We ran rev-vdW-DF2//r²SCAN+rVV10 on a neutral N atom on Ge's site in Cl-terminated Ge(001)-(2×1) (lateral cell area of 1.28 nm²) (remark: r2SCAN+rVV10 missed its lab check; includes a rearrangement of the surface) and found that its segregation energy to the 2nd atomic layer from the 9th (negative = energetically favored) is -0.52 eV, its E(layer 3, between dimer rows) − E(layer 9) is 0.29 eV and its layer-9-to-layer-4 segregation energy, inter-row position, negative values favour segregation is 0.25 eV.

We ran rev-vdW-DF2//r²SCAN+rVV10 on a neutral N atom on Si's site in Br-terminated Si(001)-(2×1) (lateral cell area of 2.36 nm²) (remark: r2SCAN+rVV10 missed its lab check; includes a rearrangement of the surface; the dopant has lost some of that site's bonds) and found that its segregation energy to the 2nd atomic layer from the 9th (negative = energetically favored) is -0.67 eV.